Computed values

With DFT-PBEsol, we obtain for monoclinic Ca<sub>2</sub>PtGe<sub>2</sub> (C2/m) a near-Fermi-level density of states (DOS, window half-width ≈ 0.4 eV) of 0.425 states/eV per atom. With TM, we obtain for a neutral missing Pt atom (next to 2 Cr, 8 Pt and 2 Sb) in tetragonal CrPt<sub>6</sub>Sb (P4/mmm) (periodic cell with 32 atoms) a near-Fermi-level density of states (DOS, window half-width ≈ 0.4 eV) of 0.846 states/eV per atom, a near-E<sub>F</sub> spin polarization of 45.60 %, a total magnetization of the cell of 13.59 Bohr magnetons and a maximum local spin moment of 3.016 Bohr magnetons. Calculations on monoclinic PtNiCu<sub>2</sub>Al<sub>6</sub> (Cm) with DFT (LDA) (remark: doubtful: it includes the strain energy of another functional's geometry) yield a formation energy per atom of -0.5 eV/atom. With DFT-PBEsol, we obtain for a neutral missing La atom in monoclinic KLaGeSe<sub>4</sub> (P2<sub>1</sub>) (supercell size: 28 atoms, reference: pure elements) an E<sub>f</sub> of 7.3 eV. Calculations on Ga substituting for Ni in H2NiC2N4 (Pnnm) (1 in 4) with DFT (r2SCAN) yield a cell length a of 6.519 angstrom, a b of 8.555 angstrom, a lattice parameter c of 3.313 angstrom, an avg. dopant–NN distance (6 neighbors) of 2.055 angstrom and a change in average atomic volume of 1.964 %. Calculations on Cl replacing O in tetragonal LaVO<sub>4</sub> (I4<sub>1</sub>/a) (Cl doping level: 12.5%) with DFT (LDA) yield a total magnetization of the cell of 1 Bohr magnetons and a maximum local spin moment of 0.960 Bohr magnetons. With DFT-PBEsol, we obtain for W replacing Mo (site 2 of 2) in trigonal HfNb<sub>3</sub>Mo<sub>2</sub>N<sub>6</sub> (P3m1) (1 of 8 replaced) a near-Fermi-level density of states (DOS, window half-width ≈ 0.4 eV) of 0.394 states/eV per atom. Calculations on the (010) surface of CrIr5 (Cmmm) (22.7 Å film) with DFT (r2SCAN) (remark: doubtful: it includes the strain energy of another functional's geometry) yield a surface energy γ of 2.9 J/m2. With DFT (r2SCAN), we obtain for tetragonal CaIrAl<sub>5</sub>Ga (P4mm) a cell volume per atom of 19 Å³ per atom. With DFT-PBEsol, we obtain for monoclinic Ac<sub>4</sub>Cu<sub>3</sub>AgO<sub>4</sub>SeS<sub>3</sub> (Cm) a cell volume per atom of 18 Å³ per atom. Calculations on Bi substituting for Mo (site 2 of 2) in Mo3VS6Se2 (P-6m2) (1 in 9) with DFT (LDA) yield a total magnetization of the cell of 2.055 Bohr magnetons and a maximum local spin moment of 0.618 Bohr magnetons. Calculations on the neutral H interstitial in tetragonal Mg<sub>9</sub>InSn<sub>2</sub> (P4/mmm) (periodic cell with 24 atoms) with DFT-PBEsol (remark: doubtful) yield a near-Fermi-level density of states (DOS, window half-width ≈ 0.4 eV) of 0.349 states/eV per atom. With hybrid DFT (HSE06), we obtain for the (010) surface of YScGe2 (Pmc21) (16.7 Å film) a workfunction of 3.5 eV. With DFT-PBEsol, we obtain for the neutral H interstitial in tetragonal Ca<sub>6</sub>RuO<sub>8</sub> (I4/mmm) (periodic cell with 30 atoms) (remark: doubtful: the average over energy may be far from the value at the Fermi level itself, and can even change the other way) a near-Fermi-level density of states (DOS, window half-width ≈ 0.4 eV) of 0.256 states/eV per atom and a near-E<sub>F</sub> spin polarization of -80.51 %. Calculations on Al replacing Si in zircon-type HfSiO<sub>4</sub> (Al doping level: 25%) with hybrid DFT (HSE06) yield a calculated largest eigenvalue gap in the neighborhood of the Fermi level of 6.562 eV, a calculated ε(lowest unoccupied) − ε(highest occupied) of 0.000 eV, a total magnetization of the cell of 1 Bohr magnetons and a maximum local spin moment of 0.150 Bohr magnetons. Experiment gives undoped HfSiO4 (amorphous) a band gap of 6.0 eV. Calculations on a neutral Si vacancy in CaIr2Si (I41/amd) (32-atom cell, from the pure elements) with GAM (remark: doubtful: it includes the strain energy of another functional's geometry) yield an E<sub>f</sub> of 3.3 eV. Calculations on tetragonal Au<sub>3</sub>Cu<sub>2</sub> (I4/mmm) with DFT (r2SCAN) yield a cell length a of 2.876 angstrom, a lattice parameter c of 18.31 angstrom, a theoretical density of 15.74 g/cc, a mean nearest-neighbour distance of 2.678 angstrom and a smallest interatomic separation of 2.675 angstrom. With DFT-PBEsol, we obtain for orthorhombic Zr<sub>3</sub>TiTa<sub>4</sub>Ge<sub>4</sub> (Amm2) a formation energy per atom of -0.6 eV/atom. With DFT (r2SCAN), we obtain for As substituting for N in La6In2N (Fm-3m) (1 in 4) a cell length a of 10.40 angstrom, an avg. dopant–NN distance (6 neighbors) of 2.813 angstrom and a change in average atomic volume of 2.956 %. With r²SCAN+SOC, we obtain for a neutral missing Nb atom in monoclinic NbAu<sub>2</sub>Ag (Cm) (supercell size: 36 atoms, reference: pure elements) (remark: doubtful: it includes the strain energy of another functional's geometry) an E<sub>f</sub> of 1.4 eV. With MS0, we obtain for the (010) surface of Ag2CdSiS3Se (Cm) (15.7 Å film) (remark: doubtful: it includes the strain energy of another functional's geometry) a surface energy γ of 0.3 J/m2. With DFT-PBEsol, we obtain for tetragonal VCr<sub>4</sub>Al (P4/mmm) an aggregate shear-wave velocity V<sub>S</sub> of 3.935 km/s and a Debye temperature from elastic constants of 568.8 K. Calculations on neutral Nb on the Ta site in tetragonal TaNbRu<sub>5</sub>Co (P4/mmm) (periodic cell with 32 atoms) with DFT (LDA) yield a near-Fermi-level density of states (DOS, window half-width ≈ 0.4 eV) of 1.132 states/eV per atom. Calculations on tetragonal Hf<sub>3</sub>Fe<sub>2</sub>Cu(110) (P4/mmm) (6.6 Å thick film) with SevenNet-0 (machine-learned potential) yield a surface energy γ of 1.9 J/m2.